Computed values

## *CH2CHCHCH2O + *O → *CH2CHCHCHO + *OH on Rh(211)
optB88-vdW//rev-vdW-DF2 results
remark: the same calculation in rev-vdW-DF2 missed its lab check
activation barrier from the separately adsorbed reactants: 1.31 eV

## *CHCHCHC + *O → *CCHCHC + *OH on Ru(10-11)
optB88-vdW//rev-vdW-DF2 results
remark: the same calculation in rev-vdW-DF2 missed its lab check
activation barrier from the separately adsorbed reactants: 1.46 eV

## reaction MoO(acac)2(OH)* + H* → MoO(acac)2* + H2O* on Mo(321), acac: acetylacetonate
rev-vdW-DF2 results
remark: this method missed its lab check; a lower path, on which other bonds change too, may exist; only an estimate, as no saddle converged
activation barrier from the separately adsorbed reactants: 2.86 eV

## reaction Ir(acac)(CO)2* + O* → Ir(CO)2* + CH3C(O)2CHC(CH3)O* on Ir(111), acac: acetylacetonate
RPBE//rev-vdW-DF2 results
remark: the path may rise further; only an estimate, as no saddle converged
activation barrier from the separately adsorbed reactants: 2.29 eV